Calculated properties

* CuCrO2 (C2/m), Va_O⁰, 32-atom supercell: PBEsol theoretical widest DOS gap near the Fermi level EF 0.803 eV, theoretical energy separation between the highest filled and lowest empty states 0.803 eV [experiment: undoped CuCrO2 (R-3m): band gap 3.2 eV]
* HgCd2SeTe2(100) surface (I-4m2), 4.6 Å slab: revPBE+D3 electron affinity (EA) 3.64 eV
* HfSeTe (P3m1): SevenNet-0 (machine-learned potential) (remark: doubtful: it includes the strain energy of another functional's geometry) E_f -1.08 eV atom⁻¹
* PbZnO2 (P4/nmm), Va_Zn⁰, 32-atom supercell: vdW-DF-cx (remark: doubtful: the moment doesn't fit the electron count, so bands are partly filled on this k-mesh) net magnetic moment of the simulation cell (spin only) 0.800 μB, maximum local spin moment 0.084 μB
* CuInSSe(11-20) surface (P3m1), 4.0 Å slab: WC ionisation energy 5.19 eV
* GeSi2N4(010) surface (P21/m), 7.4 Å slab: PBE+D3 electron affinity (EA) 4.68 eV
* B6P (R-3m), O_i⁰, 28-atom supercell: PBE maximum atomic displacement in the host lattice 0.421 Å
* Bi2O2Te (I4/mmm): PBEsol E_f -0.98 eV atom⁻¹
* Sr2PbMgNb2O9 (P-3m1): PW91 theoretical band-gap energy 2.87 eV
* PtPdSi2 (Pmc21): LDA V/N 14.4 Å³ per atom
* Al4InGaSe6, 2D sheet: PBEsol E_f -0.62 eV atom⁻¹
* Sb2SeTe2 (P1), Te_Sb⁰ (site 1 of 4), 30 atoms per supercell, pure elements as reference: r2SCAN (remark: doubtful: it includes the strain energy of another functional's geometry) defect formation energy 1.17 eV
* CuPt-ordered In2PAs (R3m), (11-20) surface, 6.3 Å film: r2SCAN electron affinity (EA) 4.45 eV
* antiperovskite Li3OBr (Pm-3m), neutral Li interstitial, 40-atom cell, from the pure elements: LDA (remark: doubtful: it includes the strain energy of another functional's geometry) defect formation energy 2.87 eV
* orthorhombic PdSe2(100) surface (Pbca), 9.5 Å slab: PBE mean nearest-neighbour distance 2.476 Å, slab thickness between the outermost nuclei 7.837 Å, smallest interatomic separation 2.400 Å
* ZrSe2, Bi_Zr in a sheet, 1 in every 12 substituted: MACE-MPA-0 (machine-learned potential) substitution energy 3.26 eV
* AuInSn2(110) surface (P4/mmm), 9.7 Å slab: PBEsol surface formation energy 0.45 J/m²
* TiVCN(110) surface (P4/mmm), 10.4 Å slab: r2SCAN density of states within about 0.2 eV of the Fermi energy 0.582 states/eV per atom
* 2H-GaSb(10-10) surface, 11.4 Å slab: revPBE electron affinity (EA) 3.69 eV [experiment: GaSb (zinc blende, F-43m): electron affinity 4.06 eV]
* Ag2CuSn(100) surface (Pmn21), 4.6 Å slab: LDA work function 4.78 eV
* Y2ScInN4 (R3m): PET-MAD-S 1.6+D3(BJ) (machine-learned potential) K0 169 GPa
* NbMoC2 (P-3m1): WC density of states within about 0.4 eV of the Fermi energy 0.627 states/eV per atom
* CaCoAuAl9 (P-6m2), Co_i⁰, 24 atoms per supercell, pure elements as reference: PBEsol defect formation energy -0.19 eV
* Zr2CN (R-3m), Se substituting for N, 1 in 7: PBEsol density of states within about 0.4 eV of the Fermi energy 0.268 states/eV per atom
* zinc-blende CdTe (F-43m), (110) surface, 14.0 Å film: HSE06@PBE electron affinity (EA) 3.93 eV [experiment: CdTe (zinc blende, F-43m): electron affinity 4.3 eV]
* SnO2 (P-3m1): HSE06@PBE theoretical band-gap energy 3.29 eV [experiment: SnO2 (phase not stated): band gap 3.5 eV (approximate value, undoped n-type)]
* GaAlNAs(11-20) surface (P3m1), 5.3 Å slab: PBEsol mean nearest-neighbour distance 2.004 Å, slab thickness between the outermost nuclei 4.538 Å, smallest interatomic separation 1.810 Å
* Ga4N3As (Amm2): MACE-MPA-0 (machine-learned potential) V/N 14.3 Å³ per atom
* Na3MnCAsO7 (P21/m): optB86b-vdW theoretical band-gap energy 1.14 eV
* Mg3CdMn2O6 (Cm): PBEsol density of states within about 0.4 eV of the Fermi energy 0.084 states/eV per atom, spin polarization near the Fermi level 65.48 %, maximum local spin moment 4.325 μB
* β-WSi2, Va_W⁰, 27-atom supercell: mBJ theoretical energy separation between the highest filled and lowest empty states 0.000 eV
* 1T-PtS2 (P-3m1): mBJ theoretical widest DOS gap near the Fermi level EF 0.851 eV, theoretical energy separation between the highest filled and lowest empty states 0.851 eV [experiment: band gap 0.95 eV (layer-type structure)]